Tb₂FeGa₈ (space group P4/mmm); r2SCAN; net moment without 4f moments: 0.00 μB per formula unit
Ho₁₀Mn₁₃C₁₈ (space group I4̄3m); r2SCAN; net moment without 4f moments: 5.09 μB per formula unit; magnetisation without 4f moments: 0.11 T; spin polarisation at Fermi level percent without 4f moments: -14
SmCo₂Ge₂ (space group I4/mmm); r2SCAN; net moment without 4f moments: 0.00 μB per formula unit
HoCo₄B (space group P6/mmm); r2SCAN; net moment without 4f moments: 4.48 μB per formula unit; magnetisation without 4f moments: 0.72 T; spin polarisation at Fermi level percent without 4f moments: -29
Dy₂NpN₄ (space group Pbam); r2SCAN; net moment without 4f moments: 0.00 μB per formula unit
Sm3BeCrS7 (space group P63); r2SCAN; net moment without 4f moments: 0.00 μB per formula unit
Na₂HoPuTe₄ (space group P2/m); r²SCAN+rVV10; net moment without 4f moments: 0.00 μB per formula unit
LaPrCr2O8 (space group I-4m2); r²SCAN+U; net moment without 4f moments: 0.00 μB per formula unit